Simulation summary

Formula & Space group & Case & Method & Remark & Result \\
\hline
orthorhombic Ba1 O6 Sr1 Ti2 & Amm2 & ε = +1.5% along [001], all other strain components zero & DFT-LDA & doubtful & hole mass (harmonic mean over directions) 1.241 m_e \\
monoclinic O6 Pb1 Sc2 Zr1 & P2$_1$/c & - & GGA-PBEsol & doubtful & hole mass (harmonic mean over directions) 2.627 m_e \\
orthorhombic Ag1 Cs2 S4 Ta1 & Fddd & -1.5% [100] uniaxial strain & AM05 & - & hole mass (harmonic mean over directions) 1.696 m_e; energy relative to the unstrained cell 1.236 meV/atom; uniaxial stress, positive in tension -0.832 GPa \\
monoclinic Al1 In3 N4 & Pm & - & r²SCAN+D3(BJ) & - & hole mass (harmonic mean over directions) 0.288 m_e \\
CuAu-ordered AlGaN$_2$ & - & - & DFT-LDA & - & hole mass (harmonic mean over directions) 0.528 m_e \\
monoclinic In8 S2 Se3 Te3 & Pm & - & PBE+D3(BJ) & - & hole mass (harmonic mean over directions) 0.132 m_e \\
trigonal S4 Se2 Sn3 & P-3m1 & +0.75% biaxial strain parallel to (0001) & DFT-LDA & - & hole mass (harmonic mean over directions) 0.641 m_e \\
Pb2SSe & Amm2 & - & DFT-LDA & doubtful & hole mass (harmonic mean over directions) 0.172 m_e \\
trigonal C4 Hf1 Si3 & P3m1 & - & GFN1-xTB (tight binding) & doubtful & hole mass (harmonic mean over directions) 2.367 m_e \\
trigonal Cd1 S2 Zn1 & P3m1 & ε = +3% along [11-20], all other strain components zero & PW91 & - & hole mass (harmonic mean over directions) 0.398 m_e; energy relative to the unstrained cell 5.889 meV/atom; uniaxial stress, positive in tension 2.553 GPa \\
rock-salt BaO & Fm-3m & - & TPSS & - & hole mass (harmonic mean over directions) 1.031 m_e \\
rhombohedral Cd1 O3 Sn1 & R32 & biaxially strained by +1.6% in the (11-20) plane, cell otherwise fixed & GGA-PBEsol & doubtful & hole mass (harmonic mean over directions) 1.687 m_e; energy relative to the unstrained cell 6.022 meV/atom \\
tetragonal Hf1 O6 Sr2 Ti1 & P4/mmm & - & AM05 & doubtful & hole mass (harmonic mean over directions) 1.355 m_e \\
orthorhombic Br1 Na1 & Cmcm & - & GLLB-SC & - & hole mass (harmonic mean over directions) 1.516 m_e \\
MgCdZnO3 & P3m1 & -1.5% uniaxial strain along [1-100] & PBE+D3(BJ) & - & hole mass (harmonic mean over directions) 1.155 m_e; energy relative to the unstrained cell 1.442 meV/atom; uniaxial stress, positive in tension -2.841 GPa \\
monoclinic Al1 Ga2 In1 O8 Zn2 & Pm & - & GGA-PBEsol & doubtful & hole mass (harmonic mean over directions) 1.147 m_e \\